First-principles data

Compound, Space group, Method, "Electrons per atom (filled shells, Pd 4d)", "Band centre from the Fermi level (filled shells, Pd 4d) [eV]", "Electrons per atom (filled shells, Zn 3d)", "Band centre from the Fermi level (filled shells, Zn 3d) [eV]"
MgPd5Zn4, #123, r²SCAN, 9.6, -3.36, 10, -7.52